Simulation summary

At the HSE12s level, neutral W on the Mo site (next to 1 Ge and 9 Si) in W$_{2}$Mo$_{2}$GeSi$_{7}$ (P4mm, #99) (48-atom cell) shows a D(E) averaged from about 0.4 eV below to about 0.4 eV above E$_{F}$ of 0.076 states/eV per atom.

According to optPBE-vdW, Ca$_{2}$PtPd$_{3}$Al$_{4}$ (P$\bar{4}$m2, #115) has a D(E) averaged from about 0.4 eV below to about 0.4 eV above E$_{F}$ of 0.495 states/eV per atom.

According to DFT-LDA, Hf substituting for Nb (14-fold site) in Ta2Nb2W7Mo (P3m1) (1 in 6) has a D(E) averaged from about 0.4 eV below to about 0.4 eV above E$_{F}$ of 0.527 states/eV per atom.

According to r2SCAN meta-GGA, hexagonal ZrO (P$\bar{6}$2m, #189) has a D(E) averaged from about 0.4 eV below to about 0.4 eV above E$_{F}$ of 0.053 states/eV per atom.